Task: estimate the r²SCAN result for Pd₅TlAs in P4/mmm, tetragonal (+2% uniaxial strain parallel to [100]).
Answer: volume 16.6 Å^3/atom